Compound & System & Method & Result \\
\hline
gaseous Al(iPr-guan)(NMe2)2 & from the crystal with space group P21/c, 4 formula units per primitive cell & rev-vdW-DF2 & net dipole moment 5.47 D; mean Al-N bond length 1.875 Å \\
an isolated pair of neutral P and Cr atoms & lowest electronic state found, positive if the Cr end is positive & scalar-relativistic r²SCAN & dipole moment μ at an interatomic distance of 0.2 Å -2.28 D; dipole moment μ at an interatomic distance of 0.25 Å -3.08 D; dipole moment μ at an interatomic distance of 0.3 Å 2.02 D; dipole moment μ at an interatomic distance of 0.35 Å 1.96 D; dipole moment μ at an interatomic distance of 0.4 Å 1.96 D; dipole moment μ at an interatomic distance of 0.45 Å 1.12 D \\